TaB2 (P6/mmm, hexagonal), migration of the lithium interstitial / r²SCAN (remark: not checked against measurements; the ideal crystal is unstable in this method) / migration barrier (within the (001) plane): 1.27 eV / migration barrier (in all three dimensions): 2.00 eV / solution energy at the highest saddle (against bulk Li): 7.16 eV / energy of the true interstitial above the lowest form, where it takes a host atom's site: 0.89 eV / migration barrier as a true interstitial, never resting on a host atom's site: 0.38 eV
Mo3Si (Pm-3n), Os migration by the interstitial mechanism / RPBE on r2SCAN geometries (remark: not checked against measurements; a lower, disordered structure isn't counted) / migration barrier (in all three dimensions): 1.18 eV / solution energy at the highest saddle (against bulk Os): 7.63 eV / energy of the true interstitial above the lowest form, where it takes a host atom's site: 0.20 eV / migration barrier as a true interstitial, never resting on a host atom's site: 1.13 eV
AlIr (Pm-3m, cubic), vacancy-assisted cobalt migration, Ir-site substitutional–vacancy pair, vacancy also on the Ir site / optB86b-vdW on r2SCAN geometries (remark: not checked against measurements; an upper bound; activation energies built on it missed their lab check) / migration barrier (in all three dimensions): 4.31 eV / top of the highest hop in which the guest moves (above the lowest guest-vacancy pair): 3.10 eV
diffusion of the pair of substitutional Cu and a vacancy on Si sites along the Σ11 (113)[1-10] symmetric tilt grain boundary in fluorite CoSi2 / GGA-PBEsol (remark: not checked against measurements; a path might leave an antisite behind; a lower path may exist) / migration barrier (along [1-10]): 1.90 eV / migration barrier in the easiest direction minus the bulk's: 0.27 eV / migration barrier in the easiest direction minus the bulk's, plus the segregation energy: -2.73 eV
WC (P-6m2, hexagonal), vacancy-assisted gold migration, W-site substitutional–vacancy pair, vacancy also on the W site / r²SCAN (remark: not checked against measurements; activation energies built on it missed their lab check) / migration barrier (within the (001) plane): 4.31 eV / upper bound on the migration barrier (in all three dimensions): 4.83 eV / top of the highest hop in which the guest moves (above the lowest guest-vacancy pair): 3.15 eV
Ni3Si (Pm-3m, cubic), vacancy-assisted tungsten migration, Ni-site substitutional–vacancy pair, vacancy also on the Ni site / PBEsol on r2SCAN geometries (remark: not checked against measurements; an upper bound; activation energies built on it missed their lab check) / migration barrier (in all three dimensions): 0.97 eV / top of the highest hop in which the guest moves (above the lowest guest-vacancy pair): 0.75 eV
Re (P63/mmc, hexagonal), vacancy-assisted lanthanum migration, Re-site substitutional–vacancy pair, vacancy also on the Re site / optB86b-vdW on r2SCAN geometries (remark: not checked against measurements) / migration barrier (in all three dimensions): 2.56 eV / top of the highest hop in which the guest moves (above the lowest guest-vacancy pair): 2.56 eV
Hf (P63/mmc, hexagonal), vacancy-assisted magnesium migration, Hf-site substitutional–vacancy pair, vacancy also on the Hf site / r²SCAN (remark: not checked against measurements) / migration barrier (within the (001) plane): 1.01 eV / upper bound on the migration barrier (in all three dimensions): 1.13 eV / top of the highest hop in which the guest moves (above the lowest guest-vacancy pair): 0.96 eV / solute-vacancy binding energy (positive if they attract): 0.03 eV
TiSi2 (Cmcm), K migration by the vacancy mechanism, on Si's site, paired with a vacancy of Si, axes a < c < b / PBEsol on r2SCAN geometries (remark: not checked against measurements; activation energies built on it missed their lab check) / migration barrier (along [100]): 2.02 eV / upper bound on the migration barrier (within the (010) plane): 2.21 eV / upper bound on the migration barrier (in all three dimensions): 3.39 eV / top of the highest hop in which the guest moves (above the lowest guest-vacancy pair): 2.02 eV
AlMo3 (Pm-3n, cubic), vacancy-assisted nickel migration, Mo-site substitutional–vacancy pair, vacancy also on the Mo site / PBEsol on r2SCAN geometries (remark: not checked against measurements; an upper bound; activation energies built on it missed their lab check) / migration barrier (along [010]): 2.94 eV / upper bound on the migration barrier (in all three dimensions): 3.12 eV / top of the highest hop in which the guest moves (above the lowest guest-vacancy pair): 1.93 eV
wurtzite BeO (P63mc), N migration by the interstitial mechanism, path: the lowest for long-range travel, charge -3 / GGA-PBEsol (remark: not checked against measurements) / migration barrier: 2.77 eV / migration volume (positive if pressure raises the barrier): 3.5 Å³ / slope of the migration barrier with tensile biaxial strain in the (001) plane: -17 meV/% / slope of the migration barrier with tensile strain under uniaxial stress along [100] (minimum over orientations): -36 meV/% / slope of the migration barrier with tensile strain under uniaxial stress along [100] (maximum over orientations): 48 meV/%
TiRu (Pm-3m, cubic), vacancy-assisted rhodium migration, begun from Rh on an Ti site and an Ti vacancy, lowest pair configuration with Rh relocated to an Ru site / PBEsol on r2SCAN geometries (remark: not checked against measurements; an upper bound; activation energies built on it missed their lab check) / migration barrier (in all three dimensions): 2.61 eV / top of the highest hop in which the guest moves (above the lowest guest-vacancy pair): 1.06 eV
Mo2C (Pbcn, orthorhombic), vacancy-assisted niobium migration, Mo-site substitution plus Mo vacancy, a < c < b cell convention / RPBE on r2SCAN geometries (remark: not checked against measurements; activation energies built on it missed their lab check) / migration barrier (along [100]): 2.57 eV / upper bound on the migration barrier (in all three dimensions): 2.78 eV / top of the highest hop in which the guest moves (above the lowest guest-vacancy pair): 2.23 eV
transport of a substitutional Cl atom with an accompanying vacancy on the Rh sublattice along the Σ3 (112)[1-10] symmetric tilt grain boundary of CsCl-prototype RhAl / RPBE (remark: not checked against measurements; a path might leave an antisite behind) / migration barrier (along [11-1]): 4.12 eV / migration barrier in the easiest direction minus the bulk's: 0.54 eV / migration barrier in the easiest direction minus the bulk's, plus the segregation energy: -0.96 eV
diffusion of the pair of substitutional Sn and a vacancy on Al sites in bulk θ-CuAl2 / r²SCAN (remark: not checked against measurements) / migration barrier: 0.80 eV
TiC (Fm-3m), Ca migration by the vacancy mechanism, on Ti's site, paired with a vacancy of Ti / PBEsol on r2SCAN geometries (remark: not checked against measurements; an upper bound; a lower path may be missing; activation energies built on it missed their lab check) / migration barrier (in all three dimensions): 4.46 eV / top of the highest hop in which the guest moves (above the lowest guest-vacancy pair): 4.35 eV